Calculated properties

H3C–Si–O–Si–F dimers at −2% strain by GGA-PBE => combined strain and steric hindrance energy 0.20 eV per dimer, IE 4.72 eV
CH$_{2}$-bridged Si dimer with H on the left atom and Br on the right by GGA-PBE => combined strain and steric hindrance energy 0.35 eV per dimer, IE 4.96 eV
CH$_{2}$-bridged silicon dimer with NC (left) and H (right) terminations at −1% strain by GGA-PBE => combined strain and steric hindrance energy 0.37 eV per dimer, IE 6.35 eV
CH$_{2}$-bridged silicon dimer with HO (left) and F (right) terminations at +1.5% strain by GGA-PBE => combined strain and steric hindrance energy -0.05 eV per dimer
H$_{3}$C–Si–Si–OH surface dimer under −2% strain by GGA-PBE => combined strain and steric hindrance energy 0.11 eV per dimer, IE 3.82 eV
Cl–Si(O)–Si–F dimer structure subjected to +1.2% applied strain by GGA-PBE => combined strain and steric hindrance energy 1.07 eV per dimer, IE 5.91 eV
H2P–Si(O)–Si–F dimers at −0.3% strain by GGA-PBE => combined strain and steric hindrance energy 1.16 eV per dimer, IE 5.17 eV
F–Si(O)(O)–O–Si–SH surface dimer (ε = −1.5%) by GGA-PBE => combined strain and steric hindrance energy 0.57 eV per dimer
NC–Si(O)–O–Si–H surface dimer by GGA-PBE => combined strain and steric hindrance energy 0.99 eV per dimer, IE 7.10 eV
Si–Si(CH$_{2}$) dimer bearing NC– (left) and –CH$_{3}$ (right) groups and subjected to −2% strain by GGA-PBE => combined strain and steric hindrance energy 1.41 eV per dimer, IE 5.68 eV
Cl–Si–O–Si–Cl dimers by GGA-PBE => combined strain and steric hindrance energy 0.43 eV per dimer, IE 5.64 eV
F–Si–O–Si(NH)(O)–NH$_{2}$ dimer under −1% strain by GGA-PBE => combined strain and steric hindrance energy 0.83 eV per dimer, IE 4.05 eV
H$_{3}$CO–Si(O)(O)–CH$_{2}$–Si–H dimer under +1.5% strain by GGA-PBE => combined strain and steric hindrance energy 0.42 eV per dimer, IE 3.55 eV
H$_{2}$N–Si(O)–Si–OH surface dimer by GGA-PBE => combined strain and steric hindrance energy 0.80 eV per dimer
HO–Si(O)–O–Si–PH2 dimers at +0.5% strain by GGA-PBE => combined strain and steric hindrance energy 0.45 eV per dimer, IE 4.90 eV